Relaxed structures from a DFT study of the reaction O-TaCl4* + AlEt3 → O-TaEtCl3* + AlEt2Cl (ligand swap with a co-reactant; following O-H* + TaCl5 → O-TaCl4* + HCl; the grafted Ta is bonded to one O and one OH of the surface) on α-cristobalite SiO2(101) with 4.9 single silanols per nm²

They can include metastable forms and reference structures, such as a clean host or a free molecule. Learned potentials proposed many of the starting structures, and made any amorphous part.

A slab (AlC6Cl4H30O64Si32Ta), relaxed in r2SCAN+rVV10 with the first 40 atoms held:
138
Lattice="12.8567 0 0 -2.0524 12.6918 0 0 0 27.5" pbc="T T F"
H 7.08 2.814 6
H 3.353 5.987 6
H -0.375 9.16 6
H 8.755 12.333 6
H 1.73 0.184 6.474
H 10.859 3.357 6.474
H 7.132 6.53 6.474
H 3.405 9.703 6.474
O 5.86 1.102 7.332
O 2.133 4.275 7.332
O 11.262 7.448 7.332
O 7.535 10.621 7.332
Si 6.589 2.542 7.355
Si 2.862 5.715 7.355
Si -0.866 8.888 7.355
Si 8.264 12.061 7.355
Si 2.254 0.295 7.843
O 9.267 0.518 7.773
Si 11.383 3.467 7.843
O 5.539 3.691 7.773
Si 7.656 6.64 7.843
O 1.812 6.864 7.773
Si 3.929 9.813 7.843
O 10.941 10.037 7.773
O 0 2.816 7.898
O 9.129 5.989 7.898
O 5.402 9.162 7.898
O 1.675 12.335 7.898
Si 5.232 0.017 8.345
O 2.383 1.84 8.29
Si 1.505 3.19 8.345
O 11.512 5.013 8.29
Si 10.634 6.363 8.345
O 7.785 8.186 8.29
Si 6.907 9.536 8.345
O 4.058 11.358 8.29
O 7.806 2.577 8.414
O 4.078 5.75 8.414
O 0.351 8.923 8.414
O 9.481 12.096 8.414
Si 1.646 8.063 8.847
Si 10.777 11.239 8.849
Si 9.108 1.722 8.859
O 10.41 2.676 8.861
Si 5.376 4.892 8.855
O 6.68 5.847 8.863
O 2.951 9.018 8.867
O -0.77 12.186 8.867
O 5.246 0.642 9.837
O 1.539 3.829 9.819
O 10.67 7.014 9.821
O 6.947 10.14 9.839
O 1.4 7.481 10.33
O 10.55 10.673 10.346
O 8.944 1.185 10.375
O 5.181 4.32 10.352
O 0.178 2.077 11.228
O 9.262 5.281 11.188
Si 4.639 0.394 11.31
Si 0.894 3.532 11.261
Si 10.031 6.702 11.263
O 5.477 8.523 11.317
Si 6.301 9.91 11.295
O 1.83 11.644 11.29
O -0.171 4.694 11.604
O 8.972 7.867 11.641
O 5.326 11.152 11.61
O 3.601 1.566 11.692
Si 1.94 7.605 11.848
Si 9.444 1.378 11.91
Si 5.685 4.52 11.881
Si 11.08 10.824 11.866
O 3.416 6.983 11.956
O -0.295 10.19 11.985
O 10.919 0.763 12.123
O 7.166 3.908 12.068
O 9.547 2.933 12.343
O 5.795 6.078 12.283
O 2.069 9.169 12.277
Si 1.238 10.542 12.3
O -1.649 12.364 12.325
O 5.82 0.41 12.41
Si 12.473 1.086 12.392
O 2.065 3.593 12.369
Si 8.697 4.304 12.358
O 11.191 6.717 12.385
Si 4.914 7.429 12.383
O 7.482 9.896 12.407
Si 8.793 9.028 12.745
Si 3.374 2.746 12.791
O 4.668 3.71 12.843
Si -0.363 5.824 12.754
O 0.924 6.803 12.812
O 10.081 9.989 12.826
Si 5.103 12.256 12.771
O 8.403 0.587 12.855
O -0.149 1.807 13.832
O 8.835 5.104 13.777
O 1.39 11.193 13.809
O 5.005 7.964 13.895
H 8.525 7.287 14.144
O 4.911 11.402 14.131
H 0.744 1.751 14.203
O 2.969 2.135 14.236
O -0.691 5.114 14.172
O 8.552 8.26 14.197
H 5.01 8.891 14.156
H -0.359 4.222 14.32
H 9.661 5.012 14.269
H 8.465 11.543 14.499
H 3.612 1.645 14.769
H 4.605 11.842 14.933
Cl -0.035 9.063 15.338
C 8.766 11.69 15.542
H 10.648 6.777 15.557
H 10.369 10.23 15.613
Ta 1.278 10.932 15.633
H 9.414 12.575 15.557
H 6.012 9.959 15.768
Cl 4.755 0.149 16.01
Al 8.301 8.814 16.138
C 9.431 10.441 16.139
H 7.854 11.953 16.086
H 5.763 8.344 16.413
H 8.248 6.308 16.453
C 6.401 9.231 16.489
C 10.373 6.699 16.615
Cl -0.41 12.052 16.646
Cl 2.866 9.681 16.67
H 10.62 5.678 16.929
C 8.912 7.083 16.869
H 11.056 7.366 17.146
H 9.726 10.652 17.176
H 8.709 7.05 17.947
C 6.299 9.825 17.904
H 6.924 10.717 18.014
H 5.28 10.119 18.181
H 6.635 9.112 18.663

A slab (AlC6Cl4H30O64Si32Ta), relaxed in r2SCAN+rVV10 with the first 40 atoms held:
138
Lattice="12.8567 0 0 -2.0524 12.6918 0 0 0 27.5" pbc="T T F"
H 7.08 2.814 6
H 3.353 5.987 6
H -0.375 9.16 6
H 8.755 12.333 6
H 1.73 0.184 6.474
H 10.859 3.357 6.474
H 7.132 6.53 6.474
H 3.405 9.703 6.474
O 5.86 1.102 7.332
O 2.133 4.275 7.332
O 11.262 7.448 7.332
O 7.535 10.621 7.332
Si 6.589 2.542 7.355
Si 2.862 5.715 7.355
Si -0.866 8.888 7.355
Si 8.264 12.061 7.355
Si 2.254 0.295 7.843
O 9.267 0.518 7.773
Si 11.383 3.467 7.843
O 5.539 3.691 7.773
Si 7.656 6.64 7.843
O 1.812 6.864 7.773
Si 3.929 9.813 7.843
O 10.941 10.037 7.773
O 0 2.816 7.898
O 9.129 5.989 7.898
O 5.402 9.162 7.898
O 1.675 12.335 7.898
Si 5.232 0.017 8.345
O 2.383 1.84 8.29
Si 1.505 3.19 8.345
O 11.512 5.013 8.29
Si 10.634 6.363 8.345
O 7.785 8.186 8.29
Si 6.907 9.536 8.345
O 4.058 11.358 8.29
O 7.806 2.577 8.414
O 4.078 5.75 8.414
O 0.351 8.923 8.414
O 9.481 12.096 8.414
Si 1.644 8.063 8.846
Si 9.107 1.721 8.86
O 10.41 2.675 8.862
Si 5.377 4.894 8.857
O 6.682 5.845 8.864
O 2.951 9.015 8.867
Si 10.778 11.239 8.85
O -0.771 12.187 8.866
O 5.244 0.633 9.842
O 1.533 3.829 9.817
O 10.678 7.004 9.822
O 6.969 10.145 9.837
O 1.374 7.481 10.325
O 10.559 10.671 10.348
O 8.932 1.184 10.374
O 5.177 4.358 10.37
O 0.177 2.063 11.226
O 9.281 5.245 11.182
O 5.478 8.465 11.193
Si 4.642 0.369 11.318
Si 0.888 3.521 11.256
Si 10.035 6.676 11.257
Si 6.293 9.864 11.271
O 1.804 11.634 11.277
O -0.184 4.678 11.6
O 8.963 7.83 11.625
O 5.303 11.084 11.606
O 3.62 1.555 11.711
Si 1.909 7.604 11.843
Si 9.418 1.348 11.916
Si 5.666 4.538 11.906
O 3.388 6.976 11.928
Si 11.064 10.816 11.877
O -0.311 10.191 12.029
O 10.906 0.761 12.119
O 7.151 3.944 12.091
Si 4.882 7.451 12.31
O 2.044 9.163 12.278
Si 1.228 10.546 12.315
O -1.675 12.355 12.343
O 5.819 0.347 12.419
Si 12.458 1.082 12.393
O 9.501 2.9 12.375
O 2.065 3.59 12.354
Si 8.695 4.293 12.364
O 5.757 6.092 12.361
O 11.185 6.702 12.389
O 7.444 9.809 12.417
Si 8.783 8.979 12.741
O 8.394 0.521 12.842
Si 3.364 2.738 12.796
Si -0.373 5.804 12.753
O 0.914 6.784 12.812
O 10.047 9.971 12.813
Si 5.095 12.183 12.787
O 4.654 3.713 12.857
O 4.937 8.3 13.691
O -0.168 1.816 13.828
O 8.862 5.117 13.772
O 1.427 11.221 13.805
H 8.624 7.198 14.095
H 0.725 1.763 14.199
O 2.927 2.15 14.239
O -0.706 5.083 14.166
O 8.598 8.171 14.184
H 5.032 10.473 14.211
O 4.893 11.428 14.197
H -0.392 4.18 14.297
H 9.693 5 14.253
H 5.02 7.855 14.544
H 8.321 11.387 14.489
H 3.552 1.649 14.787
Cl 0.168 9.061 15.399
C 8.588 11.559 15.537
H 6.079 6.696 15.574
H 10.322 10.258 15.636
Ta 1.381 11.023 15.644
H 9.154 12.498 15.561
H 11.063 6.856 15.742
H 5.963 9.363 15.767
Cl 4.719 0.284 15.991
C 9.359 10.379 16.148
H 7.646 11.738 16.062
Al 8.416 8.646 16.155
H 8.69 6.13 16.435
H 4.705 7.308 16.523
C 5.803 7.292 16.457
C 6.458 8.682 16.469
Cl -0.39 12.034 16.642
Cl 3.007 9.857 16.736
C 10.721 6.804 16.779
C 9.205 6.989 16.892
H 11.072 5.845 17.177
H 9.627 10.626 17.184
H 6.146 6.693 17.302
H 11.255 7.59 17.317
H 6.28 9.143 17.45
H 8.91 6.932 17.949

A slab (AlC6Cl4H30O64Si32Ta), relaxed in r2SCAN+rVV10 with the first 40 atoms held:
138
Lattice="12.8567 0 0 -2.0524 12.6918 0 0 0 27.5" pbc="T T F"
H 7.08 2.814 6
H 3.353 5.987 6
H -0.375 9.16 6
H 8.755 12.333 6
H 1.73 0.184 6.474
H 10.859 3.357 6.474
H 7.132 6.53 6.474
H 3.405 9.703 6.474
O 5.86 1.102 7.332
O 2.133 4.275 7.332
O 11.262 7.448 7.332
O 7.535 10.621 7.332
Si 6.589 2.542 7.355
Si 2.862 5.715 7.355
Si -0.866 8.888 7.355
Si 8.264 12.061 7.355
Si 2.254 0.295 7.843
O 9.267 0.518 7.773
Si 11.383 3.467 7.843
O 5.539 3.691 7.773
Si 7.656 6.64 7.843
O 1.812 6.864 7.773
Si 3.929 9.813 7.843
O 10.941 10.037 7.773
O 0 2.816 7.898
O 9.129 5.989 7.898
O 5.402 9.162 7.898
O 1.675 12.335 7.898
Si 5.232 0.017 8.345
O 2.383 1.84 8.29
Si 1.505 3.19 8.345
O 11.512 5.013 8.29
Si 10.634 6.363 8.345
O 7.785 8.186 8.29
Si 6.907 9.536 8.345
O 4.058 11.358 8.29
O 7.806 2.577 8.414
O 4.078 5.75 8.414
O 0.351 8.923 8.414
O 9.481 12.096 8.414
Si 1.647 8.065 8.843
Si 10.777 11.238 8.847
Si 9.107 1.72 8.859
O 10.41 2.674 8.863
Si 5.377 4.894 8.855
O 6.683 5.845 8.865
O 2.952 9.018 8.866
O -0.772 12.188 8.866
O 5.255 0.628 9.844
O 1.482 3.82 9.831
O 10.706 7.01 9.815
O 6.974 10.15 9.833
O 1.411 7.482 10.327
O 10.56 10.645 10.334
O 8.922 1.178 10.369
O 5.17 4.355 10.365
O 9.337 5.229 11.169
Si 10.067 6.672 11.247
O 5.501 8.465 11.204
Si 4.659 0.381 11.324
O 0.21 2.074 11.329
Si 0.906 3.535 11.312
Si 6.31 9.866 11.27
O 1.794 11.663 11.298
O 8.969 7.812 11.587
O 5.318 11.079 11.614
O 3.656 1.58 11.712
O -0.158 4.682 11.729
Si 1.961 7.636 11.836
Si 9.437 1.322 11.903
Si 5.704 4.528 11.886
Si 11.084 10.789 11.855
O 7.191 3.924 12.014
O 3.43 6.988 11.953
O -0.291 10.153 11.993
O 10.916 0.705 12.062
O 2.106 9.199 12.249
Si 8.729 4.266 12.327
O 5.81 6.082 12.34
Si 4.934 7.44 12.323
Si 1.232 10.546 12.307
O -1.651 12.325 12.312
O 5.834 0.34 12.428
Si 12.453 1.037 12.425
O 9.534 2.874 12.365
O 2.132 3.624 12.354
O 11.211 6.729 12.38
O 7.472 9.807 12.402
Si 8.806 8.961 12.705
O 8.412 0.511 12.845
Si 3.413 2.756 12.807
Si -0.33 5.876 12.808
O 0.95 6.864 12.82
O 10.076 9.939 12.796
Si 5.112 12.177 12.793
O 4.718 3.714 12.869
O 8.859 5.098 13.737
O 5.027 8.255 13.725
O 1.376 11.175 13.826
O 12.557 1.646 13.914
H 8.643 7.152 14.008
O 8.626 8.122 14.13
H 5.101 10.478 14.238
O 4.903 11.421 14.203
H 0.568 1.864 14.274
O 2.993 2.167 14.252
H 9.594 4.87 14.32
O -0.57 5.214 14.265
H 8.137 11.309 14.448
H 5.174 7.778 14.551
H 3.611 1.638 14.777
H -0.5 5.775 15.043
H 6.46 6.491 15.34
Cl 0.137 8.973 15.42
H 10.304 10.464 15.509
C 8.394 11.487 15.497
H 8.811 12.498 15.541
H 10.643 6.971 15.665
Ta 1.401 10.925 15.656
Cl 4.734 0.174 16.017
H 6.261 9.068 15.989
H 7.447 11.503 16.043
Al 8.719 8.554 16.088
C 9.351 10.422 16.051
C 6.188 6.916 16.317
H 8.804 5.327 16.419
H 5.09 6.9 16.394
C 10.039 7.139 16.571
C 6.805 8.301 16.562
Cl 3.074 9.699 16.607
Cl -0.311 11.888 16.793
H 6.544 6.189 17.049
C 9.514 5.798 17.105
H 9.616 10.688 17.085
H 10.308 5.068 17.301
H 10.752 7.558 17.293
H 6.632 8.585 17.607
H 8.974 5.936 18.045

A slab (AlC6Cl4H30O64Si32Ta), relaxed in r2SCAN+rVV10 with the first 40 atoms held:
138
Lattice="12.8567 0 0 -2.0524 12.6918 0 0 0 27.5" pbc="T T F"
H 7.08 2.814 6
H 3.353 5.987 6
H -0.375 9.16 6
H 8.755 12.333 6
H 1.73 0.184 6.474
H 10.859 3.357 6.474
H 7.132 6.53 6.474
H 3.405 9.703 6.474
O 5.86 1.102 7.332
O 2.133 4.275 7.332
O 11.262 7.448 7.332
O 7.535 10.621 7.332
Si 6.589 2.542 7.355
Si 2.862 5.715 7.355
Si -0.866 8.888 7.355
Si 8.264 12.061 7.355
Si 2.254 0.294 7.843
O 9.266 0.518 7.774
Si 11.383 3.467 7.843
O 5.539 3.691 7.774
Si 7.656 6.64 7.843
O 1.812 6.864 7.774
Si 3.929 9.813 7.843
O 10.942 10.037 7.774
O 0 2.816 7.898
O 9.129 5.989 7.898
O 5.402 9.162 7.898
O 1.675 12.335 7.898
Si 5.232 0.017 8.345
O 2.383 1.84 8.29
Si 1.505 3.19 8.345
O 11.512 5.013 8.29
Si 10.634 6.363 8.345
O 7.785 8.186 8.29
Si 6.907 9.536 8.345
O 4.058 11.358 8.29
O 7.806 2.577 8.414
O 4.078 5.75 8.414
O 0.351 8.923 8.414
O 9.48 12.096 8.414
Si 5.375 4.889 8.85
Si 1.655 8.063 8.848
Si 9.104 1.718 8.855
O 10.407 2.673 8.866
O 6.678 5.846 8.865
O 2.949 9.029 8.862
Si 10.787 11.237 8.857
O -0.776 12.201 8.861
O 5.235 0.68 9.819
O 1.463 3.859 9.81
O 10.627 7.009 9.823
O 6.927 10.219 9.803
O 5.169 4.279 10.331
O 1.517 7.453 10.336
O 8.908 1.138 10.354
O 10.679 10.647 10.364
O 5.509 8.537 11.206
Si 6.266 9.961 11.243
Si 4.568 0.515 11.274
Si 0.849 3.683 11.29
O 9.247 5.361 11.327
Si 10.005 6.788 11.292
O 1.681 11.822 11.296
O 0.088 2.257 11.361
O 3.608 1.75 11.633
O 8.971 7.997 11.625
O 5.221 11.146 11.595
O -0.162 4.888 11.659
Si 5.704 4.52 11.841
Si 9.424 1.344 11.879
Si 2.007 7.743 11.854
Si -1.715 10.917 11.9
O 7.163 3.873 12.037
O 10.889 0.716 12.088
O 5.861 6.099 12.121
O 2.134 9.338 12.078
O 3.47 7.131 12.165
O -1.621 12.489 12.208
O 9.536 2.903 12.26
O 2.08 3.784 12.323
Si 5.039 7.464 12.331
O 7.449 10.009 12.341
O -0.256 10.321 12.271
O 5.759 0.465 12.375
Si 12.415 1.144 12.419
Si 8.685 4.271 12.396
O 11.193 6.882 12.376
Si 1.311 10.681 12.377
Si 8.781 9.18 12.705
Si 5.02 12.302 12.699
O 8.373 0.542 12.84
Si 3.345 2.893 12.765
Si -0.337 6.044 12.783
O 0.931 7.05 12.831
O 10.056 10.145 12.83
O 4.667 3.822 12.867
O 5.506 8.08 13.763
O 1.818 11.244 13.841
O 12.512 1.683 13.935
O 8.75 4.873 13.894
O 2.869 2.256 14.171
O -0.565 5.341 14.222
O 8.523 8.52 14.204
O 4.683 11.541 14.157
H 0.519 1.949 14.274
H 9.604 4.938 14.335
H 7.628 8.147 14.319
H 4.845 8.229 14.455
H 11.422 8.231 14.477
H 8.384 11.598 14.622
H 3.502 1.768 14.718
H 5.458 11.385 14.729
H -0.443 5.888 15.008
H 7.025 10.578 15.055
Cl 2.875 8.839 15.197
H -1.05 9.653 15.39
C 11.351 8.66 15.485
Ta 2.786 11.195 15.47
C 7.782 11.259 15.471
H 6.973 6.64 15.606
Cl 5.099 0.828 15.729
H 7.27 12.145 15.869
Al 9.427 8.782 15.976
H 0.356 7.644 16.126
C -0.677 7.81 16.461
C 8.621 10.524 16.525
H 11.716 6.833 16.646
C 7.148 7.017 16.62
H 9.175 6.274 16.665
H 6.588 7.955 16.725
C 8.648 7.21 16.896
Cl 1.035 11.123 16.887
H 9.4 11.208 16.883
Cl 4.515 10.88 17.025
H 6.674 6.295 17.291
H -0.603 8.279 17.446
H 7.987 10.334 17.402
H 8.794 7.351 17.975

A slab (C2Cl3H20O64Si32Ta), relaxed in r2SCAN+rVV10 with the first 40 atoms held:
122
Lattice="12.8567 0 0 -2.0524 12.6918 0 0 0 27.5" pbc="T T F"
H 7.08 2.814 6
H 3.353 5.987 6
H -0.375 9.16 6
H 8.755 12.333 6
H 1.73 0.184 6.474
H 10.859 3.357 6.474
H 7.132 6.53 6.474
H 3.405 9.703 6.474
O 5.86 1.102 7.332
O 2.133 4.275 7.332
O 11.262 7.448 7.332
O 7.535 10.621 7.332
Si 6.589 2.542 7.355
Si 2.862 5.715 7.355
Si -0.866 8.888 7.355
Si 8.264 12.061 7.355
Si 2.254 0.295 7.843
O 9.267 0.518 7.773
Si 11.383 3.467 7.843
O 5.539 3.691 7.773
Si 7.656 6.64 7.843
O 1.812 6.864 7.773
Si 3.929 9.813 7.843
O 10.941 10.037 7.773
O 0 2.816 7.898
O 9.129 5.989 7.898
O 5.402 9.162 7.898
O 1.675 12.335 7.898
Si 5.232 0.017 8.345
O 2.383 1.84 8.29
Si 1.505 3.19 8.345
O 11.512 5.013 8.29
Si 10.634 6.363 8.345
O 7.785 8.186 8.29
Si 6.907 9.536 8.345
O 4.058 11.358 8.29
O 7.806 2.577 8.414
O 4.078 5.75 8.414
O 0.351 8.923 8.414
O 9.481 12.096 8.414
Si 1.651 8.062 8.845
Si 9.107 1.719 8.854
O 10.407 2.676 8.863
Si 5.376 4.891 8.851
O 6.679 5.846 8.864
O 2.949 9.024 8.864
Si 10.785 11.239 8.854
O -0.774 12.199 8.861
O 5.229 0.664 9.827
O 1.514 3.867 9.802
O 10.618 7.007 9.827
O 6.933 10.178 9.823
O 5.172 4.301 10.341
O 1.463 7.44 10.322
O 8.933 1.14 10.355
O 10.651 10.666 10.361
O 0.052 2.235 11.232
Si 0.827 3.657 11.238
Si 4.567 0.488 11.283
O 9.17 5.411 11.322
Si 9.964 6.823 11.293
O 5.467 8.56 11.276
Si 6.268 9.964 11.272
O 1.695 11.783 11.309
O 3.585 1.716 11.629
O -0.193 4.862 11.561
O 8.976 8.058 11.625
O 5.25 11.192 11.561
Si 1.94 7.688 11.848
Si 9.412 1.386 11.886
Si 5.666 4.545 11.866
Si -1.76 10.929 11.899
O 7.12 3.897 12.103
O 3.408 7.079 12.118
O 2.068 9.279 12.106
O 10.882 0.785 12.162
O 9.509 2.955 12.228
O 5.809 6.119 12.181
O -0.301 10.315 12.243
O -1.633 12.506 12.214
O 1.999 3.71 12.345
O 5.746 0.461 12.395
Si 12.431 1.181 12.374
Si 8.65 4.315 12.404
O 11.149 6.851 12.392
Si 4.955 7.472 12.365
O 7.418 10.009 12.403
Si 1.267 10.643 12.367
Si -0.401 5.966 12.736
Si 5.028 12.311 12.703
O 8.359 0.591 12.839
Si 3.309 2.86 12.752
O 0.881 6.954 12.818
Si 8.764 9.18 12.787
O 10.02 10.195 12.845
O 4.6 3.827 12.853
O -0.172 1.849 13.837
O 5.263 8.095 13.834
O 8.766 4.901 13.906
O 1.711 11.18 13.859
H 0.749 1.854 14.141
O -0.718 5.234 14.149
O 4.695 11.538 14.13
O 2.863 2.21 14.168
H 9.64 5.133 14.24
H -0.385 4.341 14.286
O 8.616 8.535 14.258
H 7.8 8.061 14.447
H 4.546 8.123 14.481
H 5.434 11.141 14.606
H 3.507 1.707 14.692
Cl 2.485 8.685 15.276
H -0.721 11.332 15.342
Ta 2.591 11.033 15.516
Cl 4.899 0.655 15.878
H 1.949 0.168 15.978
C -0.334 11.825 16.236
C 0.896 11.094 16.783
H 0.647 10.057 17.028
Cl 4.355 10.638 17.009
H -1.133 11.839 16.98
H 1.247 11.56 17.712

A slab (C2Cl3H20O64Si32Ta), relaxed in r2SCAN+rVV10 with the first 40 atoms held:
122
Lattice="12.8567 0 0 -2.0524 12.6918 0 0 0 27.5" pbc="T T F"
H 7.08 2.814 6
H 3.353 5.987 6
H -0.375 9.16 6
H 8.755 12.333 6
H 1.73 0.184 6.474
H 10.859 3.357 6.474
H 7.132 6.53 6.474
H 3.405 9.703 6.474
O 5.86 1.102 7.332
O 2.133 4.275 7.332
O 11.262 7.448 7.332
O 7.535 10.621 7.332
Si 6.589 2.542 7.355
Si 2.862 5.715 7.355
Si -0.866 8.888 7.355
Si 8.264 12.061 7.355
Si 2.254 0.295 7.843
O 9.267 0.518 7.773
Si 11.383 3.467 7.843
O 5.539 3.691 7.773
Si 7.656 6.64 7.843
O 1.812 6.864 7.773
Si 3.929 9.813 7.843
O 10.941 10.037 7.773
O 0 2.816 7.898
O 9.129 5.989 7.898
O 5.402 9.162 7.898
O 1.675 12.335 7.898
Si 5.232 0.017 8.345
O 2.383 1.84 8.29
Si 1.505 3.19 8.345
O 11.512 5.013 8.29
Si 10.634 6.363 8.345
O 7.785 8.186 8.29
Si 6.907 9.536 8.345
O 4.058 11.358 8.29
O 7.806 2.577 8.414
O 4.078 5.75 8.414
O 0.351 8.923 8.414
O 9.481 12.096 8.414
Si 1.651 8.062 8.846
Si 9.107 1.719 8.854
O 10.407 2.676 8.863
Si 5.376 4.89 8.85
O 6.678 5.846 8.864
O 2.949 9.025 8.864
Si 10.784 11.239 8.853
O -0.774 12.198 8.861
O 5.23 0.668 9.825
O 1.515 3.867 9.802
O 10.619 7.007 9.827
O 6.927 10.18 9.822
O 5.171 4.294 10.337
O 1.471 7.443 10.326
O 8.934 1.14 10.356
O 10.646 10.665 10.359
O 0.053 2.237 11.234
Si 0.83 3.658 11.239
Si 4.57 0.493 11.281
O 9.173 5.414 11.327
Si 9.966 6.825 11.294
O 5.465 8.567 11.284
Si 6.267 9.971 11.275
O 1.7 11.786 11.308
O 3.585 1.718 11.626
O -0.187 4.867 11.564
O 8.978 8.06 11.627
O 5.249 11.198 11.569
Si 9.415 1.388 11.886
Si 5.669 4.541 11.859
Si 1.948 7.692 11.851
Si -1.761 10.928 11.895
O 7.123 3.892 12.094
O 3.415 7.086 12.133
O 2.073 9.284 12.111
O 10.884 0.785 12.163
O 9.515 2.957 12.225
O 5.817 6.116 12.162
O -0.299 10.315 12.231
O -1.632 12.505 12.21
O 2.002 3.71 12.347
O 5.748 0.47 12.392
Si 12.433 1.181 12.373
Si 8.65 4.314 12.403
O 11.153 6.855 12.393
Si 4.967 7.468 12.368
O 7.425 10.019 12.397
Si 1.267 10.646 12.362
Si -0.397 5.972 12.737
Si 5.029 12.319 12.709
O 8.361 0.599 12.843
Si 3.312 2.861 12.752
O 0.885 6.961 12.82
Si 8.764 9.183 12.787
O 10.027 10.192 12.848
O 4.604 3.827 12.851
O -0.167 1.844 13.837
O 5.304 8.056 13.845
O 8.757 4.893 13.908
O 1.7 11.185 13.859
H 0.755 1.856 14.137
O 4.691 11.56 14.137
O 2.868 2.208 14.168
H 9.627 5.135 14.244
O -0.715 5.242 14.151
H -0.371 4.354 14.296
O 8.601 8.54 14.258
H 7.763 8.105 14.446
H 4.585 8.156 14.481
H 3.506 1.708 14.7
H 5.427 11.258 14.682
H -0.679 10.323 15.236
Cl 2.525 8.676 15.275
Ta 2.547 11.016 15.527
Cl 4.841 0.629 15.952
H -0.086 8.986 16.215
C -0.357 10.041 16.239
C 0.806 10.912 16.722
H -1.217 10.155 16.903
H 0.467 11.944 16.864
Cl 4.345 10.655 17.004
H 1.175 10.578 17.703

A slab (C2Cl3H20O64Si32Ta), relaxed in r2SCAN+rVV10 with the first 40 atoms held:
122
Lattice="12.8567 0 0 -2.0524 12.6918 0 0 0 27.5" pbc="T T F"
H 7.08 2.814 6
H 3.353 5.987 6
H -0.375 9.16 6
H 8.755 12.333 6
H 1.73 0.184 6.474
H 10.859 3.357 6.474
H 7.132 6.53 6.474
H 3.405 9.703 6.474
O 5.86 1.102 7.332
O 2.133 4.275 7.332
O 11.262 7.448 7.332
O 7.535 10.621 7.332
Si 6.589 2.542 7.355
Si 2.862 5.715 7.355
Si -0.866 8.888 7.355
Si 8.264 12.061 7.355
Si 2.254 0.295 7.843
O 9.267 0.518 7.773
Si 11.383 3.467 7.843
O 5.539 3.691 7.773
Si 7.656 6.64 7.843
O 1.812 6.864 7.773
Si 3.929 9.813 7.843
O 10.941 10.037 7.773
O 0 2.816 7.898
O 9.129 5.989 7.898
O 5.402 9.162 7.898
O 1.675 12.335 7.898
Si 5.232 0.017 8.345
O 2.383 1.84 8.29
Si 1.505 3.19 8.345
O 11.512 5.013 8.29
Si 10.634 6.363 8.345
O 7.785 8.186 8.29
Si 6.907 9.536 8.345
O 4.058 11.358 8.29
O 7.806 2.577 8.414
O 4.078 5.75 8.414
O 0.351 8.923 8.414
O 9.481 12.096 8.414
Si 1.651 8.062 8.846
Si 9.106 1.719 8.854
O 10.407 2.676 8.863
Si 5.376 4.891 8.851
O 6.679 5.846 8.864
O 2.949 9.024 8.865
Si 10.785 11.239 8.854
O -0.774 12.199 8.861
O 5.228 0.666 9.826
O 1.519 3.864 9.804
O 10.62 7.006 9.827
O 6.929 10.176 9.824
O 5.172 4.302 10.342
O 1.46 7.444 10.324
O 8.931 1.141 10.355
O 10.651 10.666 10.361
O 0.052 2.231 11.225
Si 0.829 3.651 11.238
Si 4.567 0.486 11.281
O 9.169 5.409 11.319
Si 9.964 6.82 11.292
O 5.463 8.558 11.28
Si 6.266 9.962 11.275
O 1.702 11.777 11.31
O 3.58 1.71 11.627
O -0.19 4.858 11.56
O 8.978 8.056 11.623
O 5.249 11.192 11.565
Si 9.412 1.387 11.885
Si 5.664 4.544 11.867
Si 1.937 7.684 11.851
Si -1.76 10.928 11.899
O 7.119 3.897 12.102
O 3.405 7.073 12.117
O 2.067 9.274 12.121
O 10.881 0.784 12.158
O 9.509 2.955 12.228
O 5.806 6.117 12.187
O -0.3 10.315 12.24
O -1.633 12.505 12.215
O 5.748 0.468 12.389
Si 12.43 1.179 12.369
O 1.995 3.696 12.353
Si 8.649 4.315 12.402
O 11.148 6.843 12.393
Si 4.951 7.471 12.368
O 7.418 10.005 12.403
Si 1.268 10.641 12.369
Si -0.402 5.959 12.736
Si 5.028 12.316 12.702
O 8.36 0.593 12.84
Si 3.31 2.851 12.756
O 0.879 6.948 12.82
Si 8.765 9.177 12.785
O 10.02 10.193 12.843
O 4.599 3.821 12.851
O -0.176 1.853 13.83
O 5.252 8.094 13.837
O 8.766 4.902 13.904
O 1.711 11.182 13.862
H 0.742 1.855 14.14
O -0.72 5.223 14.147
O 4.686 11.553 14.13
O 2.878 2.195 14.173
H 9.641 5.131 14.239
H -0.391 4.328 14.28
O 8.62 8.529 14.256
H 7.803 8.057 14.446
H 4.538 8.122 14.487
H 3.525 1.709 14.707
H 5.423 11.216 14.654
Cl 2.47 8.678 15.332
Ta 2.594 11.027 15.514
Cl 4.899 0.637 15.949
H 0.271 10.197 16.468
H 0.313 11.953 16.471
C 0.88 11.06 16.76
Cl 4.412 10.629 16.955
C 1.15 11.054 18.267
H 1.681 10.153 18.573
H 1.75 11.914 18.567
H 0.208 11.092 18.819
